(110)-oriented tetragonal NbRuCoAl surface (space group P4mm), film thickness 4.3 Å | PBE (remark: doubtful) | density of states within about 0.2 eV of the Fermi level 0.822 states/eV per atom
Ga2AuBi3 (space group P6/mmm), (11-20) surface, 10.9 Å film | PBE (remark: doubtful) | density of states within about 0.2 eV of the Fermi level 0.392 states/eV per atom
heazlewoodite (nickel subsulfide), (0001) slab, film thickness 14.0 Å | PBE | density of states within about 0.2 eV of the Fermi level 0.712 states/eV per atom
(010)-oriented monoclinic ordered Zr0.5Ti0.5Si surface (space group P2_1/m), film thickness 7.3 Å | revPBE | density of states within about 0.2 eV of the Fermi level 0.576 states/eV per atom
(11-20)-oriented rhombohedral RuRh surface (space group R-3m), film thickness 6.7 Å | PBEsol | density of states within about 0.2 eV of the Fermi level 1.508 states/eV per atom
(10-10)-oriented trigonal HfZr2N3 surface (space group P-3m1), film thickness 8.4 Å | r²SCAN | density of states within about 0.2 eV of the Fermi level 0.433 states/eV per atom
AlB2-type niobium diboride | LDA | density of states within about 0.2 eV of the Fermi level 0.343 states/eV per atom | mean Fermi velocity 8.162 10⁵ m/s
CoNiAl2 (space group P4/mmm) | PBEsol | density of states within about 0.2 eV of the Fermi level 0.566 states/eV per atom | mean Fermi velocity 3.551 10⁵ m/s
rhombohedral AuSbTe2 (space group R3m) | RPBE | density of states within about 0.2 eV of the Fermi level 0.602 states/eV per atom | mean Fermi velocity 7.889 10⁵ m/s
(001)-oriented rock-salt titanium nitride surface, film thickness 12.6 Å | PW91 | density of states within about 0.2 eV of the Fermi level 0.354 states/eV per atom
CaLi2, (10-10) film, about 11 Å thick | r2SCAN+SOC | density of states within about 0.2 eV of the Fermi level 0.703 states/eV per atom
(010)-oriented orthorhombic HfWO4 surface (space group Cmmm), film thickness 6.9 Å | PBE | density of states within about 0.2 eV of the Fermi level 0.729 states/eV per atom
(010)-oriented orthorhombic FeNiB2 surface (space group Pmc2_1), film thickness 7.8 Å | r²SCAN (remark: doubtful) | density of states within about 0.2 eV of the Fermi level 0.706 states/eV per atom
TaWN2 (space group P3m1), (11-20) surface, 6.1 Å film | PBEsol (remark: doubtful: the cells may differ in a second way, such as a distortion that only some of them made, so their differences needn't come from the stated change) | density of states within about 0.2 eV of the Fermi level 0.357 states/eV per atom
(110)-oriented cubic LiMg2Ag surface (space group Fm-3m), film thickness 11.8 Å | r2SCAN+rVV10 | density of states within about 0.2 eV of the Fermi level 0.455 states/eV per atom
rhombohedral magnesium silicon phosphide (space group R-3m) | PBE | density of states within about 0.2 eV of the Fermi level 0.384 states/eV per atom | mean Fermi velocity 5.613 10⁵ m/s
(100)-oriented monoclinic W2MoSi6 surface (space group C2/m), film thickness 17.8 Å | PBE | density of states within about 0.2 eV of the Fermi level 0.255 states/eV per atom
PdNiSi2 (space group P21/m), (001) surface, 17.5 Å film | PBEsol | density of states within about 0.2 eV of the Fermi level 0.379 states/eV per atom
(110)-oriented orthorhombic Fe3CoNi2 surface (space group Pmmm), film thickness 6.2 Å | PBE | density of states within about 0.2 eV of the Fermi level 1.061 states/eV per atom | spin polarisation near the Fermi level -71.74 % | largest spin moment on one atom 2.793 μB
(010)-oriented orthorhombic ordered PdSi0.5Ge0.5 surface (space group Pmc2_1), film thickness 6.2 Å | PBEsol (remark: doubtful) | density of states within about 0.2 eV of the Fermi level 0.346 states/eV per atom
(001)-oriented cubic niobium carbide surface, film thickness 13.4 Å | r²SCAN | density of states within about 0.2 eV of the Fermi level 0.332 states/eV per atom
(101)-oriented L10 NiFe surface (space group P4/mmm), film thickness 4.1 Å | PBE | density of states within about 0.2 eV of the Fermi level 1.150 states/eV per atom | spin polarisation near the Fermi level -70.29 % | largest spin moment on one atom 2.757 μB
(010)-oriented orthorhombic WMoGeSi3 surface (space group Amm2), film thickness 9.2 Å | r²SCAN (remark: doubtful) | density of states within about 0.2 eV of the Fermi level 0.448 states/eV per atom
(001)-oriented tetragonal LiCoAs surface (space group P4/nmm), film thickness 18.2 Å | LDA | density of states within about 0.2 eV of the Fermi level 0.761 states/eV per atom